First-principles data

Q: What does Boltzmann equation in r2SCAN, with S's mass set to 195 give for tetragonal PtS (temperature: 300, mass of: S, mass: 195.0)?
A: The share of the lattice thermal conductivity that is tunnelling between modes at 300 K by the Boltzmann equation in r2SCAN, with one element's mass changed is 0.16 %, the share of the heat-carrying phonons' scattering that is by four-phonon collisions at 300 K by the Boltzmann equation in r2SCAN, with one element's mass changed is 5.2 %, the free path beyond which half of the heat is carried at 300 K by the Boltzmann equation in r2SCAN, with one element's mass changed is 112.0 nm, the lattice thermal conductivity along a at 300 K by the Boltzmann equation in r2SCAN, with one element's mass changed is 33.67 W/(m K), the lattice thermal conductivity along b at 300 K by the Boltzmann equation in r2SCAN, with one element's mass changed is 33.67 W/(m K) and the lattice thermal conductivity along c at 300 K by the Boltzmann equation in r2SCAN, with one element's mass changed is 29.23 W/(m K).

Task: estimate the r²SCAN result for the K2BeO2 (001) surface in P2_1/c, monoclinic.
Answer: surface energy 0.3 J/m²